DFT results

| Crystal | Space group | Functional | Volume [Å³/atom] |
|---|---|---|---|
| Zn₅AuAgMg₅ | Pm, No. 6 | PET-OMAD-S (machine-learned potential) | 18 |